With r²SCAN, we obtain for Ag₂CdGeS₄ (Pna2₁) a polar double-well depth (upper bound) of 150 meV per atom and an upper bound on the ideal switching field of 48.7 MV/cm.

With r²SCAN, we obtain for the Mössbauer signal from 197Au nuclei in strontium gold antimonide SrAu₂Sb (Cmcm) an Au quadrupole splitting of 1.46 mm/s, an electric field gradient V_zz at Au of 11.9 ×10²¹ V/m² and an Au-site field-gradient asymmetry parameter of 0.99.

Calculations on the La-Co-Pd compound La₂CoPd (Amm2) with r²SCAN yield an AFM ordering temperature (T_N) of 325 K, a paramagnetic Curie–Weiss temperature of 122 K, a magnon bandwidth of 237 meV, a fastest spin-wave speed of 83 km/s and a smallest spin wave velocity of 25 km/s.

With HSE06+SOC, we obtain for p-type conduction in magnesium vanadium oxide MgV₂O₆ (C2/c) a peak relaxation-time-normalized power factor at 300 K of 11 ×10¹⁰ W/(m K² s), a peak relaxation-time-normalized power factor at 600 K of 18 ×10¹⁰ W/(m K² s) and a peak relaxation-time-normalized power factor at 900 K of 20 ×10¹⁰ W/(m K² s).

Calculations on the Y-Co-Zn compound Y₂Co₂Zn (C2/c) with r2SCAN+SOC yield an Y orbital magnetic moment (spin quantization axis along [0.41 0 1]) of -0.011 Bohr magnetons, a Co orbital magnetic moment (spin quantization axis along [0.41 0 1]) of 0.058 Bohr magnetons, an Y orbital magnetic moment (spin quantization axis along [1 0 −0.40]) of -0.005 Bohr magnetons and a Co orbital magnetic moment (spin quantization axis along [1 0 −0.40]) of 0.059 Bohr magnetons.

With r2SCAN+U, we obtain for the dysprosium vanadium oxide DyVO₃ (P2₁/c) an E_form of -3.3 eV per atom.

Calculations on the Mössbauer signal from 197Au nuclei in barium gold phosphide Ba₃AuP (P2₁/m) with r2SCAN+rVV10 yield an Au quadrupole splitting of 1.42 mm/s, an electric field gradient V_zz at Au of 12.5 ×10²¹ V/m² and an Au-site field-gradient asymmetry parameter of 0.64.

With r²SCAN, we obtain for the Zr-Ni-Pt compound ZrNiPt (Cmcm) an electric field gradient V_zz at Pt of 19.9 ×10²¹ V/m² and a Pt-site field-gradient asymmetry parameter of 0.85.